At the DFT-r2SCAN level, GaInK2Te4 [#82] (I-4 chemical order, 33% hetero-pairs) shows a formation energy of -0.8 eV per atom.
According to DFT-r2SCAN, CaMgV4O10 [Amm2] has a formation energy of -2.8 eV per atom.
According to SCAN, Ga2Pt2ScAl [#164] (remark: doubtful: it includes the strain energy of another functional's geometry) has a formation energy of -1.0 eV per atom.
According to r2SCAN+rVV10, ZnScMg [#129] has a formation energy of -0.2 eV per atom.
According to PET-OMat-S+D3(BJ) (machine-learned potential), Sc2SSeTe [#6] has a formation energy of -1.6 eV per atom.
At the TPSS level, PtSnS3Te [#156] (remark: doubtful: it includes the strain energy of another functional's geometry) shows a formation energy of -0.2 eV per atom.
According to DFT-PBEsol, Zn3CdSe2Te2 [#160] has a formation energy of -0.3 eV per atom.
At the MACE-MPA-0 (machine-learned potential) level, ZrTiLa4O10 [#38] shows a formation energy of -3.5 eV per atom.
According to WC, Pb2SnZr3O9 [Cmmm] (remark: doubtful: it includes the strain energy of another functional's geometry) has a formation energy of -2.5 eV per atom.
At the RPA@r2SCAN level, Sn2InCuO6 [#146] shows a formation energy of -1.6 eV per atom.
According to rVV10, C18H10S2 [#14] has a formation energy of -0.1 eV per atom.
At the DFT-PBEsol level, HgCuAgGeS4 [#40] shows a formation energy of -0.2 eV per atom.